DFT results

crystal & case & method & remark & result \\
\hline
interstitial H in amorphous In-Mg-O with an In/Mg atomic ratio of 5/1 & mean over sites & HSE06 (relaxed in HSE06) & a learned potential made the glass; probably too shallow; leaves out levels buried in the valence band, so may be too shallow & E$_{KS}$ − E$_{CBM}$ for the occupied H level, q = -1 -1.67 eV \\
pristine TiN (100) facet & C atom (in C2H6N; bonded to 3 H and N; C-N 1.45 Å) of the adsorbed product of the step Hf(NMe2)3* → Hf(NMe2)2* + NMe2* (earlier: Hf(NMe2)4 dissociates at its bond to NMe2), coverage 0.86 per nm² & r2SCAN ΔSCF on r2SCAN+rVV10 geometries & not checked against measurements; the program warned about the relaxation's electronic state; the product may have lower forms; the hole is probably overscreened in this small cell & core-level C 1s binding-energy shift (relative to C bonded to 3 H and N in gaseous Hf(NMe2)4, a mean over 8 such atoms, after adding the adsorbate-free surface's work function) -2.88 eV; final-state (screening) part of the C 1s shift (relative to C bonded to 3 H and N in gaseous Hf(NMe2)4, a mean over 8 such atoms, after adding the adsorbate-free surface's work function) -2.08 eV \\
silicon (100)-(2×1) surface with one OH group and one hydrogen atom per dimer and the groups lined up on one side of the row & band of the Si-H stretch of SiH bonded to three Si (one mode per cell) at the reacting site after the step O-H* + O-HfCl3* → (O)2HfCl2* + HCl (earlier: HfCl4 binds at O-H and loses Cl as HCl), 1.2 nm² cell & DFT (PBEsol) & not checked against measurements; the product may have lower forms; rough, from few k-points & IR intensity per cell summed over both in-plane directions 13 km/mol \\
reaction Rh(EtCp)(cod)* + O* → Rh(cyclo[CCH2CH2CHCHCH2CH2CH])(EtCp)* + OH* on Rh(211) & cod: 1,5-cyclooctadiene & optB88-vdW//rev-vdW-DF2 & the same calculation in rev-vdW-DF2 missed its lab check; an adsorbate's ring lies on the surface, and has nearly left its metal & ΔE‡ from the separately adsorbed reactants 0.87 eV \\